| Crystal | Space group | Functional | Result |
|---|---|---|---|
| MnGeTeO6 | P312 | r2SCAN+U and HSE06 | largest longitudinal piezoelectric stress constant 0.02 C/m²; maximum longitudinal piezoelectric coefficient d_33* 0.1 pC/N; max. shear d coefficient 1.5 pC/N; magnitude of d_h 0.0 pC/N; longitudinal g_max 1.4 mV m/N; maximum thickness-mode electromechanical coupling coefficient k_t² 0.0 % |
| GaPOSe3 | P1 | r²SCAN | largest longitudinal piezoelectric stress constant 0.20 C/m²; maximum longitudinal piezoelectric coefficient d_33* 5.5 pC/N; max. shear d coefficient 11.3 pC/N; magnitude of d_h 4.7 pC/N; longitudinal g_max 86.8 mV m/N; maximum thickness-mode electromechanical coupling coefficient k_t² 1.0 % |
| Nb3O5 | Cc | PBEsol+U | largest longitudinal piezoelectric stress constant 0.79 C/m²; maximum longitudinal piezoelectric coefficient d_33* 6.2 pC/N; max. shear d coefficient 13.0 pC/N; magnitude of d_h 2.1 pC/N; longitudinal g_max 46.0 mV m/N; maximum thickness-mode electromechanical coupling coefficient k_t² 1.4 % |
| Bi2MgCa2 | Cmc2_1 | r2SCAN+rVV10 and r2SCAN | largest longitudinal piezoelectric stress constant 0.97 C/m²; maximum longitudinal piezoelectric coefficient d_33* 52.3 pC/N; max. shear d coefficient 60.2 pC/N; magnitude of d_h 23.9 pC/N; longitudinal g_max 198 mV m/N; maximum thickness-mode electromechanical coupling coefficient k_t² 13.5 % |
| indium monosulfide | R3m | r²SCAN | largest longitudinal piezoelectric stress constant 3.83 C/m²; maximum longitudinal piezoelectric coefficient d_33* 200 pC/N; max. shear d coefficient 156 pC/N; magnitude of d_h 184 pC/N; longitudinal g_max 182 mV m/N; maximum thickness-mode electromechanical coupling coefficient k_t² 67.8 % |
| Co5V4As5 | I-4 | r²SCAN | largest longitudinal piezoelectric stress constant 1.06 C/m²; maximum longitudinal piezoelectric coefficient d_33* 5.5 pC/N; max. shear d coefficient 9.8 pC/N; magnitude of d_h 0.0 pC/N; longitudinal g_max 18.1 mV m/N; maximum thickness-mode electromechanical coupling coefficient k_t² 1.2 % |
| germanium monoxide | Pca2_1 | r2SCAN+rVV10 and r2SCAN | largest longitudinal piezoelectric stress constant 0.40 C/m²; maximum longitudinal piezoelectric coefficient d_33* 5.3 pC/N; max. shear d coefficient 9.2 pC/N; magnitude of d_h 2.9 pC/N; longitudinal g_max 52.1 mV m/N; maximum thickness-mode electromechanical coupling coefficient k_t² 2.0 % |
| PtVO4 | I41md | r2SCAN and HSE06 | largest longitudinal piezoelectric stress constant 0.58 C/m²; maximum longitudinal piezoelectric coefficient d_33* 2.2 pC/N; max. shear d coefficient 2.6 pC/N; magnitude of d_h 0.6 pC/N; longitudinal g_max 14.6 mV m/N; maximum thickness-mode electromechanical coupling coefficient k_t² 0.4 % |
| PtSr8Si2O14 | C2 | r²SCAN | largest longitudinal piezoelectric stress constant 0.82 C/m²; magnitude of d_h 2.4 pC/N; longitudinal g_max 84.4 mV m/N; maximum clamped-film piezoelectric constant e_31,f 1.15 C/m²; energy harvesting figure of merit in the optimum orientation 9.2 GPa |
| CoLi8O6 | P6_3cm | r2SCAN+U and HSE06 | largest longitudinal piezoelectric stress constant 0.11 C/m²; maximum longitudinal piezoelectric coefficient d_33* 0.6 pC/N; max. shear d coefficient 0.8 pC/N; magnitude of d_h 1.5 pC/N; longitudinal g_max 8.9 mV m/N; maximum thickness-mode electromechanical coupling coefficient k_t² 0.1 % |
| Al7ScN8 | Cm | r²SCAN | largest longitudinal piezoelectric stress constant 1.70 C/m²; maximum longitudinal piezoelectric coefficient d_33* 7.9 pC/N; max. shear d coefficient 9.4 pC/N; magnitude of d_h 1.6 pC/N; longitudinal g_max 74.7 mV m/N; maximum thickness-mode electromechanical coupling coefficient k_t² 9.5 % |
| SnAg2BaTeS3 | P1 | r2SCAN+rVV10 and r2SCAN | largest longitudinal piezoelectric stress constant 0.78 C/m²; maximum longitudinal piezoelectric coefficient d_33* 26.0 pC/N; max. shear d coefficient 61.2 pC/N; magnitude of d_h 15.8 pC/N; longitudinal g_max 154 mV m/N; maximum thickness-mode electromechanical coupling coefficient k_t² 6.6 % |
| Nb3Ba7O15 | P1 | r2SCAN and HSE06 | largest longitudinal piezoelectric stress constant 0.24 C/m²; magnitude of d_h 1.6 pC/N; longitudinal g_max 35.0 mV m/N; maximum thickness-mode electromechanical coupling coefficient k_t² 0.2 %; maximum clamped-film piezoelectric constant e_31,f 0.49 C/m²; energy harvesting figure of merit in the optimum orientation 1.1 GPa |
| Mg2LaH7 | P4_12_12 | r²SCAN | largest longitudinal piezoelectric stress constant 0.00 C/m²; maximum longitudinal piezoelectric coefficient d_33* 0.0 pC/N; max. shear d coefficient 1.3 pC/N; magnitude of d_h 0.0 pC/N; longitudinal g_max 0.0 mV m/N; maximum thickness-mode electromechanical coupling coefficient k_t² 0.0 % |
| HgCd2S3 | Cmc21 | r2SCAN+rVV10 and r2SCAN | largest longitudinal piezoelectric stress constant 0.56 C/m²; maximum longitudinal piezoelectric coefficient d_33* 13.1 pC/N; max. shear d coefficient 21.0 pC/N; magnitude of d_h 0.9 pC/N; longitudinal g_max 109 mV m/N; maximum thickness-mode electromechanical coupling coefficient k_t² 3.0 % |
| Zn3Ba4F14 | P-62m | r²SCAN | largest longitudinal piezoelectric stress constant 0.32 C/m²; maximum longitudinal piezoelectric coefficient d_33* 5.7 pC/N; max. shear d coefficient 11.4 pC/N; magnitude of d_h 0.0 pC/N; longitudinal g_max 53.1 mV m/N; maximum thickness-mode electromechanical coupling coefficient k_t² 0.9 % |
| 6H-zinc sulfide | - | r²SCAN | largest longitudinal piezoelectric stress constant 0.16 C/m²; maximum longitudinal piezoelectric coefficient d_33* 1.6 pC/N; max. shear d coefficient 2.8 pC/N; magnitude of d_h 0.2 pC/N; longitudinal g_max 21.3 mV m/N; maximum thickness-mode electromechanical coupling coefficient k_t² 0.2 % |
| LiGeBO4 | I-4 | r²SCAN | largest longitudinal piezoelectric stress constant 0.47 C/m²; maximum longitudinal piezoelectric coefficient d_33* 3.2 pC/N; max. shear d coefficient 9.4 pC/N; magnitude of d_h 0.0 pC/N; longitudinal g_max 54.8 mV m/N; maximum thickness-mode electromechanical coupling coefficient k_t² 1.9 % |
| KSnAs | P63mc | r2SCAN+rVV10 and r2SCAN | largest longitudinal piezoelectric stress constant 0.22 C/m²; maximum longitudinal piezoelectric coefficient d_33* 4.4 pC/N; max. shear d coefficient 9.3 pC/N; magnitude of d_h 4.4 pC/N; longitudinal g_max 44.7 mV m/N; maximum thickness-mode electromechanical coupling coefficient k_t² 0.9 % |
| In2ZnTe2S2 | P1 | r2SCAN+rVV10 and r2SCAN | largest longitudinal piezoelectric stress constant 0.30 C/m²; maximum longitudinal piezoelectric coefficient d_33* 5.8 pC/N; max. shear d coefficient 9.7 pC/N; magnitude of d_h 1.0 pC/N; longitudinal g_max 60.2 mV m/N; maximum thickness-mode electromechanical coupling coefficient k_t² 1.3 % |
| Zn2SiO4 | I-42d | r²SCAN | largest longitudinal piezoelectric stress constant 0.19 C/m²; maximum longitudinal piezoelectric coefficient d_33* 2.0 pC/N; max. shear d coefficient 12.2 pC/N; magnitude of d_h 0.0 pC/N; longitudinal g_max 24.6 mV m/N; maximum thickness-mode electromechanical coupling coefficient k_t² 0.2 % |
| Se2S | P2_1 | r2SCAN+rVV10 and r2SCAN | largest longitudinal piezoelectric stress constant 0.17 C/m²; maximum longitudinal piezoelectric coefficient d_33* 10.9 pC/N; max. shear d coefficient 20.5 pC/N; magnitude of d_h 5.7 pC/N; longitudinal g_max 154 mV m/N; maximum thickness-mode electromechanical coupling coefficient k_t² 2.0 % |
| TaGaPtO6 | P4_2nm | r²SCAN | largest longitudinal piezoelectric stress constant 0.49 C/m²; maximum longitudinal piezoelectric coefficient d_33* 1.4 pC/N; max. shear d coefficient 1.4 pC/N; magnitude of d_h 0.5 pC/N; longitudinal g_max 8.0 mV m/N; maximum thickness-mode electromechanical coupling coefficient k_t² 0.3 % |
| CaSrSeS | R3m | r2SCAN+rVV10 and r2SCAN | largest longitudinal piezoelectric stress constant 0.07 C/m²; maximum longitudinal piezoelectric coefficient d_33* 0.7 pC/N; max. shear d coefficient 1.2 pC/N; magnitude of d_h 0.4 pC/N; longitudinal g_max 7.4 mV m/N; maximum thickness-mode electromechanical coupling coefficient k_t² 0.0 % |